Simulation summary

Ru substituting for Co at the Σ3 (112)[1-10] symmetric tilt grain boundary in fluorite CoSi2, substituting for Co 2.0 Å from the boundary plane, one solute atom per 1.04 nm² by DFT-r2SCAN (remark: not checked against measurements) → segregation energy from a substitutional site in bulk CoSi2 (negative if bound) -0.41 eV